DFT results

crystal, symmetry, case, method, remark, shortest In-P bond (at the In core) [Å], longest In-P bond (at the In core) [Å], In-In bond length (at the In core) [Å]
InP, F-43m, "Shockley partial of 90° character, Burgers vector 1/6⟨112⟩, line along ⟨110⟩, glide plane (111), core structure: glide set, with the double-period reconstruction, dipole array with cores 20 Å apart", r²SCAN, not checked against measurements, 2.50, 2.69, 2.79